Task: estimate the HSE06 hybrid DFT result for a Mg atom occupying a B lattice site paired with a B vacancy in BN (boron nitride) (space group F4̄3m, cubic) (charge -1, spin 1/2, about C1 symmetry, nucleus: Mg with 4 N at 1.86 to 1.97 Å, part of the defect, 2.81 Å from the atom with the most spin) (remark: the ground state is unsure).
Answer: ²⁵Mg quadrupolar coupling constant CQ 11.4 MHz, ηQ 0.52 and atomic spin population (Voronoi partitioning) -0.001 electrons

Task: estimate the HSE06 hybrid DFT result for a vanadium atom occupying a Mg lattice site in MgO (magnesium monoxide) (charge +2, spin 1/2, about D4h symmetry, nucleus: Mg with 6 O at 2.06 to 2.13 Å, 3.01 Å from the atom with the most spin, mean of 4 alike).
Answer: ²⁵Mg quadrupolar coupling constant CQ -1.59 MHz, ηQ 0.43, atomic spin population (Voronoi partitioning) 0.002 electrons and l = 0 projected spin population in the atom's PAW sphere 0.001 electrons